1. isolated neutral Ge–Os diatomic system, lowest electronic state found, classical scattering by the repulsive part of the potential, by centre-of-mass energy: scalar-relativistic PBE0 (remark: not checked against measurements) diffusion cross section at 100 eV 4.60 Å², diffusion cross section at 300 eV 2.97 Å², diffusion cross section at 1000 eV 1.69 Å², diffusion cross section at 3000 eV 0.951 Å²
2. zinc blende GaN with Y on 8.33% of the cation sites, stress-free, one quasi-random Ga44Y4N48 cell: DFT (PBEsol) (remark: not checked against measurements) lattice constant a 4.558 Å
3. reaction SiN(CH3)2* → N(CH3)2* + Si* on Si-terminated ZrSi2(021) (axes c < a < b): r2SCAN+rVV10//rev-vdW-DF2 (remark: the same calculation in rev-vdW-DF2 missed its lab check) forward activation barrier from the adsorbed reactant 1.03 eV
4. clean Pd(111) surface, etch step CHF3(g) → CHF2 (on 1 Pd) + F (on 3 Pd) (CHF3 breaking its C-F bond), 1.05 nm² cell: transition-state theory on RPBE//r2SCAN+rVV10 (remark: not checked against measurements; its electronic state is in doubt) log10 of the gas-surface reaction rate per open site in s⁻¹ at 1 Torr and 25 °C, gas phase as the initial state -39.8, log10 of the gas-surface reaction rate per open site in s⁻¹ at 1 Torr and 250 °C, gas phase as the initial state -21.5, log10 of the gas-surface reaction rate per open site in s⁻¹ at 1 Torr and 600 °C, gas phase as the initial state -11.4
5. reaction InBr$_{2}$I(g) → InBr$_{2}$(g) + I(g): B2GP-PLYP-D3(BJ)//ωB97X-D3(BJ) (remark: not checked against measurements) dissociation energy at 0 K 2.60 eV
6. rearranged configuration of the OH-covered amorphous Al$_{2}$O$_{3}$ surface after exchange of 0.9 OH groups per nm² for Cl, 1.11 nm² cell: r2SCAN+rVV10 (remark: one patch of a glass that a learned potential made) no. of broken back bonds (whole cell) 0.0
7. Si(111), with one H on each top Si atom, etch step (*Si)3Si• + F2(g) → (*Si)3SiF + F(g) (the dangling bond taking F from F2), 1.15 nm² cell: r2SCAN+rVV10 (remark: not checked against measurements; other bonds change too) relative energy of the separated products (separated reactants = 0) -4.16 eV, reaction energy ΔE$_{r}$ (free reactants to adsorbed products, desorption excluded) -7.43 eV, desorption energy of the gas-phase product 3.27 eV
8. cation-codoped polar orthorhombic HfO$_{2}$ containing Sc (12.5% of cation sites) and Nb (12.5% of cation sites), stress-free, one quasi-random Hf24Sc4Nb4O64 cell, lowest unconstrained path found for polarization reversal in 32 formula units: DFT (r2SCAN) (remark: not checked against measurements) polarisation switching barrier 55.7 meV per formula unit
9. OZn, N–vacancy defect pair (NO–VZn), charge 0, spin 1/2, about C1 symmetry, nucleus: Zn with 3 O at 1.96 to 2.02 Å and 1 N at 1.99 Å, 1.99 Å from the atom with the most spin: hybrid DFT (HSE06) (remark: this charge is never the stable one; the isotropic part lacks core polarization) zinc-67 hyperfine interaction along the principal axis of weakest coupling -7.55 MHz, intermediate-magnitude principal value of the ⁶⁷Zn hyperfine tensor -12.4 MHz, ⁶⁷Zn A-tensor principal value (largest by magnitude) -14.6 MHz
10. Al(C$_{2}$H$_{5}$)(ads) → Al(ads) + C$_{2}$H$_{5}$(ads) on IrAl(110) with mixed Al/Ir termination: harmonic transition-state theory on r2SCAN+rVV10//rev-vdW-DF2 (remark: the same calculation in rev-vdW-DF2 missed its lab check on barriers; a much lower path may exist) log10(k$_{f}$/s⁻¹) at 200 °C -6.0, log10(k$_{f}$/s⁻¹) at 300 °C -2.8, log10(k$_{f}$/s⁻¹) at 400 °C -0.6, common logarithm of the rate constant of the back reaction in s⁻¹ per site, at 300 °C and unit coverages 4.6
11. fcc Ir(111) / ~15 Å melt-quenched TiN / fcc Ir(111) junction, the lowest in energy of 3 small samples, listed from the bottom up, close-packed rows parallel, the two leads aligned: DFT (r2SCAN) (remark: this method missed its lab check; a learned potential made the glass) W$_{sep}$ (rigid) at the weakest rigid cut 3.95 J m⁻², relaxed W$_{sep}$, weakest rigid-cut plane 3.31 J m⁻², W$_{sep}$ (rigid), lower Ir to TiN 5.48 J m⁻², rigid work of separation between the TiN and the upper Ir 4.50 J m⁻²
12. InGaZnO4 (space group P2/m), vacancy of In, Ga and Zn ordered in rows, charge -2, spin 1/2, on the In site with 6 O at a mean 2.19 Å, about Cs symmetry, nucleus: Ga with 5 O at 1.87 to 2.19 Å, 3.7 Å from the atom with the most spin, mean of 2 alike: hybrid DFT (HSE06) (remark: the isotropic part lacks core polarization) gallium-69 contact hyperfine constant -2.83 MHz, axial hyperfine coupling constant b of ⁶⁹Ga (with A∥ = a + 2b) 0.37 MHz
13. AsGeSe (space group Pnna, orthorhombic), Al interstitial (Al$_\text{i}$): r2SCAN+rVV10 with HSE06 band edges (remark: a lower state may be missing; an unsure finite-size correction) (3+/1+) charge transition level above the VBM 1.10 eV, (3+/1+) charge transition level below the CBM 1.17 eV
14. gas-phase reaction NbO(OtBu)3 → NbO(OtBu)2 + OtBu: PBE0-D3(BJ) Nb-O bond distance to the departing ligand in the reactant complex 1.889 Å, Σ(Wiberg-Mayer bond orders) to the leaving ligand 0.93, inverse compliance constant of the breaking bond 374 N/m, net Bader charge on the leaving group in the reactant -0.58 e, electronic bond dissociation energy without fragment relaxation 479 kJ/mol
15. o-Hf$_{0.5}$Zr$_{0.5}$O$_{2}$ (Pca2₁, polar), (111) film at +2% biaxial strain, one quasi-random Hf16Zr16O64 cell, lowest unconstrained path found for polarization reversal in 32 formula units: r2SCAN+rVV10 (remark: not checked against measurements; the saddle is unconfirmed) polarisation switching barrier 8.8 meV per formula unit
16. the aqueous equilibrium [Ni(H2O)6]²⁺ + C2O4²⁻ ⇌ [Ni(C2O4)(H2O)4] + 2 H2O, ligand, in any protonation state: oxalate: PBE0-D3(BJ)/SMD//B3LYP-D4 with no outer waters (remark: the same calculation in ωB97M-V/SMD missed its lab check; the method's mean absolute error on like measurements is 8.8 log units) base-10 logarithm of the binding constant K at 25 °C 15.1
17. Ga-Zn-O in the amorphous phase (Ga:Zn at. ratio 1:2), Zn atom (bonded to 4 O; 2.78 Å from the defect) at an O vacancy (charge +2; the missing O was bonded to 2 Ga and 2 Zn; nearest metals Ga at 2.1 Å, Zn at 2.4 Å, Zn at 2.8 Å, Ga at 3.0 Å and Zn at 3.4 Å): DFT (r2SCAN) (remark: not checked against measurements; a learned potential made the glass; includes a lasting rearrangement of the glass; without the cell's charged background, about 0.2 eV higher per unit of positive charge; with the core hole its sign may differ) Zn 1s BE shift (initial state only) vs. mean Zn BE of the defect-free film 0.11 eV, Zn 1s binding energy shift in the initial-state approximation, relative to the same atom without the defect -0.03 eV
18. amorphous phase of In-Ga-Zn-O with 5:1:3 cation stoichiometry, O atom (bonded to 2 In and 2 Zn; to 3 In and 1 Zn without the defect; 2.61 Å from the defect) at an O vacancy (charge +2; the missing O was bonded to 3 In and 1 Zn; nearest metals Zn at 2.1 Å, In at 2.5 Å, In at 2.8 Å, In at 2.9 Å and Zn at 3.2 Å): HSE06 on r2SCAN geometries (remark: such values missed their lab check; a learned potential made the glass; includes a lasting rearrangement of the glass) ¹⁷O quadrupole coupling C_Q (eQV_zz/h) 2.52 MHz
19. the gas-phase dissociation ZrCl4(PMe3) → ZrCl3(PMe3) + Cl: ωB97M-V//ωB97X-D3(BJ) (remark: not checked against measurements) dissociation energy at 0 K 4.64 eV
20. gaseous WO2(OiPr)2, name: diisopropoxodioxotungsten: ωB97M-V without VV10//ωB97X-D3(BJ) (remark: not checked against measurements) mean static electronic polarisability 18.9 Å3
21. clean Ru(0001) surface, inhibitor layer of butylsilane (bound by SiH3(nBu) → SiC4H10* + H2), 1.57 nm² cell: r2SCAN+rVV10 (remark: this method missed its lab check on layers' densities and losses; some protons have moved) coverage-dependent reaction energy per added molecule (5.1 to 5.7 molecules per nm²) -1.49 eV, coverage-dependent reaction energy per added molecule (5.7 to 6.3 molecules per nm²) -1.90 eV
22. Mg and Zr co-doped wurtzite Al$_{0.75}$Sc$_{0.25}$N (4.17% and 4.17% of cation sites, respectively), stress-free, one quasi-random Al32Sc12Zr2Mg2N48 cell, single domain: DFT (LDA) (remark: the same calculation in r2SCAN+rVV10 missed its lab check) piezo coefficient d33 26.7 pm/V, piezo coefficient d31 -9.7 pm/V, piezo coefficient d15 -3.1 pm/V, d33,f (clamped film, along c) 13.45 pm/V
23. V_O-2H complex in a-InGaZnO with In:Ga:Zn = 10:1:1, Fermi level at the conduction band minimum, against ½O2 and ½H2: HISS (remark: a learned potential made the glass; not checked against measurements) root-mean-square deviation of the formation energy from its site average, charge +2 0.53 eV, root-mean-square deviation of the formation energy from its site average, charge 0 0.38 eV
24. non-polar orthorhombic HfO$_{2}$ (space group Pbcn) co-doped with 6.25 cat.% Gd and 6.25 cat.% Nb, stress-free, one quasi-random Hf28Gd2Nb2O64 cell: HSE06 on r2SCAN+rVV10 geometries (remark: not checked against measurements) relative energy with respect to the ferroelectric Pca2_1 phase -5.7 meV per formula unit